formula	symmetry	theory	result
CaAu2	P63/mmc, no. 194	r²SCAN	mean Ca Bader volume 13.7 Å3; mean Au Bader volume 27.0 Å3
KNaTiO3	C2/c, no. 15	r²SCAN	elastic stiffness C11 131 GPa; elastic stiffness C12 36.5 GPa; elastic stiffness C13 22.4 GPa; elastic stiffness C22 109 GPa; elastic stiffness C23 41.3 GPa; elastic stiffness C33 199 GPa
TlPdPS4	I4/mcm, no. 140	HSE	computed Eg^dir 2.33 eV; computed band gap in the presence of spin-orbit coupling 1.89 eV; computed lowest direct energy gap with spin–orbit effects 2.29 eV
Ba2Cu2Ga	Immm, no. 71	r²SCAN	D(EF) 0.78 per eV per atom
Sr3Th2UN6	C2/m, no. 12	r²SCAN	average Sr Bader charge 1.37 e; average Th Bader charge 2.25 e; average U Bader charge 2.29 e; average N Bader charge -1.82 e
SrCoSi	P4/nmm, no. 129	r2SCAN+rVV10	elastic stiffness C11 139 GPa; elastic stiffness C12 26.8 GPa; elastic stiffness C13 20.8 GPa; elastic stiffness C33 42.1 GPa; elastic stiffness C44 19.5 GPa; elastic stiffness C66 62.0 GPa
Rb2Co2NpS4	C2/m, no. 12	r²SCAN	computed insulating-spin bandgap 2.13 eV
Ti5Si	Cmmm	r²SCAN	Ti 3d PDOS at EF (states/eV/Ti atom) 0.78; Si 3p PDOS at EF (states/eV/Si atom) 0.096
GdPd2Ge2	I4/mmm, no. 139	r²SCAN	hyperbolic spectral bandwidth Δ(ħω) 0.00 eV; avg. Im ε_inter for λ from 800 to 2500 nm 26
Na2Zn2O3	P43212, no. 96	r²SCAN	3d orbital population per Zn atom (occupied states) 9.9; centroid of the occupied Zn 3d PDOS (E_VBM = 0) -4.73 eV; 2p orbital population per O atom (occupied states) 5.4; centroid of the occupied O 2p PDOS (E_VBM = 0) -2.17 eV
LaCu2	P6/mmm, no. 191	r²SCAN	hyperbolic spectral bandwidth Δ(ħω) 0.00 eV; avg. Im ε_inter for λ from 800 to 2500 nm 43
Mn2SnS4	Imma	HSE	computed Eg^dir 0.55 eV